With r2SCAN+U, we obtain for ZnGaVO4 (C2/m) a mean Bader charge (Zn) of 1.34 e, a mean Bader charge (Ga) of 1.98 e, a mean Bader charge (V) of 1.94 e and a mean Bader charge (O) of -1.31 e.

Calculations on In2Pt2Sc (Pmmn) with DFT (r2SCAN) yield a mean Bader charge (Sc) of 1.68 e, a mean Bader charge (Pt) of -1.42 e and a mean Bader charge (In) of 0.58 e.

With r2SCAN+U, we obtain for CrNiCuO4 (Imma) a mean Bader charge (Cu) of 1.18 e, a mean Bader charge (Ni) of 1.39 e, a mean Bader charge (Cr) of 1.95 e and a mean Bader charge (O) of -1.13 e.

Calculations on TlAgZrSe3 (P21/m) with r2SCAN+rVV10 yield a mean Bader charge (Tl) of 0.61 e, a mean Bader charge (Ag) of 0.18 e, a mean Bader charge (Zr) of 2.02 e and a mean Bader charge (Se) of -0.93 e.

Calculations on PuY3Cs3Se8 (R-3m) with r2SCAN+rVV10 yield a mean Bader charge (Cs) of 0.79 e, a mean Bader charge (Y) of 1.97 e, a mean Bader charge (Pu) of 1.84 e and a mean Bader charge (Se) of -1.27 e.

With DFT (r2SCAN), we obtain for Ni2Zn (C2/m) a mean Bader charge (Ni) of -0.13 e and a mean Bader charge (Zn) of 0.25 e.

Calculations on HfSnS4 (P2/m) with r2SCAN+rVV10 yield a mean Bader charge (Hf) of 2.27 e, a mean Bader charge (Sn) of 1.70 e and a mean Bader charge (S) of -0.99 e.

Calculations on Ag17CaBa (R3m) with DFT (r2SCAN) yield a mean Bader charge (Ba) of 1.30 e, a mean Bader charge (Ca) of 1.47 e and a mean Bader charge (Ag) of -0.16 e.

With DFT (r2SCAN), we obtain for Ni2ZrSc2 (P4/mbm) a mean Bader charge (Sc) of 1.46 e, a mean Bader charge (Zr) of 0.58 e and a mean Bader charge (Ni) of -1.75 e.

Calculations on BiLa4As3 (Pmmm) with r2SCAN+rVV10 yield a mean Bader charge (La) of 1.65 e, a mean Bader charge (Bi) of -1.49 e and a mean Bader charge (As) of -1.70 e.

Calculations on RuMgSi (Fmmm) with DFT (r2SCAN) yield a mean Bader charge (Mg) of 1.54 e, a mean Bader charge (Ru) of -1.62 e and a mean Bader charge (Si) of 0.08 e.

With DFT (r2SCAN), we obtain for alpha″-Fe8N a mean Bader charge (Fe) of 0.18 e and a mean Bader charge (N) of -1.47 e.

With DFT (r2SCAN), we obtain for Li6YbB3O9 (P21/c) a mean Bader charge (Li) of 0.90 e, a mean Bader charge (Yb) of 2.20 e, a mean Bader charge (B) of 2.40 e and a mean Bader charge (O) of -1.64 e.

Calculations on AlAu8Sc2 (Immm) with DFT (r2SCAN) yield a mean Bader charge (Sc) of 1.73 e, a mean Bader charge (Au) of -0.68 e and a mean Bader charge (Al) of 2.00 e.

With DFT (r2SCAN), we obtain for Co5LiSe8 (F-43m) a mean Bader charge (Li) of 0.86 e, a mean Bader charge (Co) of 0.62 e and a mean Bader charge (Se) of -0.49 e.

Calculations on Th3CeSr4P8 (R-3m) with r2SCAN+rVV10 yield a mean Bader charge (Sr) of 1.44 e, a mean Bader charge (Ce) of 1.75 e, a mean Bader charge (Th) of 2.09 e and a mean Bader charge (P) of -1.72 e.

Calculations on C8H19N3O2SSn2 (P-1) with r2SCAN+rVV10 yield a mean Bader charge (N) of -1.00 e, a mean Bader charge (H) of 0.04 e, a mean Bader charge (Sn) of 2.06 e, a mean Bader charge (C) of 0.10 e, a mean Bader charge (O) of -1.30 e and a mean Bader charge (S) of -0.12 e.

Calculations on Co2ZrHf2Si3 (Cmcm) with DFT (r2SCAN) yield a mean Bader charge (Hf) of 1.50 e, a mean Bader charge (Zr) of 1.42 e, a mean Bader charge (Co) of -0.78 e and a mean Bader charge (Si) of -0.95 e.

With DFT (r2SCAN), we obtain for PdTiZr2 (P4/mmm) a mean Bader charge (Zr) of 0.69 e, a mean Bader charge (Ti) of 0.23 e and a mean Bader charge (Pd) of -1.61 e.

With r2SCAN+rVV10, we obtain for MgRb2Br4 (P21/m) a mean Bader charge (Rb) of 0.86 e, a mean Bader charge (Mg) of 1.68 e and a mean Bader charge (Br) of -0.85 e.

Calculations on Ag2Ti (P6/mmm) with DFT (r2SCAN) yield a mean Bader charge (Ti) of 1.11 e and a mean Bader charge (Ag) of -0.56 e.

With DFT (r2SCAN), we obtain for Fe3CrAs4 (Pm) a mean Bader charge (Cr) of 0.92 e, a mean Bader charge (Fe) of 0.53 e and a mean Bader charge (As) of -0.63 e.

Calculations on Bi4O7 (P-1) with DFT (r2SCAN) yield a mean Bader charge (Bi) of 2.13 e and a mean Bader charge (O) of -1.22 e.

With r2SCAN+rVV10, we obtain for V2Se9 (C2/c) a mean Bader charge (V) of 1.36 e and a mean Bader charge (Se) of -0.30 e.

Calculations on CuPSe (Pnma) with DFT (r2SCAN) yield a mean Bader charge (Cu) of 0.39 e, a mean Bader charge (P) of 0.07 e and a mean Bader charge (Se) of -0.47 e.

Calculations on TiGaBa2S5 (Cmc21) with r2SCAN+rVV10 yield a mean Bader charge (Ba) of 1.48 e, a mean Bader charge (Ga) of 1.29 e, a mean Bader charge (Ti) of 1.70 e and a mean Bader charge (S) of -1.19 e.

With DFT (r2SCAN), we obtain for UAg2Na2S4 (C2/m) a mean Bader charge (Na) of 0.87 e, a mean Bader charge (Ag) of 0.30 e, a mean Bader charge (U) of 2.07 e and a mean Bader charge (S) of -1.11 e.

With DFT (r2SCAN), we obtain for K5TeO6 (C2/m) a mean Bader charge (K) of 0.83 e, a mean Bader charge (Te) of 3.36 e and a mean Bader charge (O) of -1.25 e.

With DFT (r2SCAN), we obtain for NaScH2P2O8 (Cc) a mean Bader charge (Na) of 0.91 e, a mean Bader charge (Sc) of 2.22 e, a mean Bader charge (H) of 0.65 e, a mean Bader charge (P) of 3.89 e and a mean Bader charge (O) of -1.53 e.

Calculations on NdS2 (neodymium disulfide) (P21/c) with DFT (r2SCAN) yield a mean Bader charge (Nd) of 1.96 e and a mean Bader charge (S) of -0.98 e.

With DFT (r2SCAN), we obtain for Ni13V2 (P-1) a mean Bader charge (V) of 1.15 e and a mean Bader charge (Ni) of -0.18 e.

With r2SCAN+rVV10, we obtain for Rb2KZnBr5 (I4/mcm) a mean Bader charge (Rb) of 0.84 e, a mean Bader charge (K) of 0.89 e, a mean Bader charge (Zn) of 1.01 e and a mean Bader charge (Br) of -0.72 e.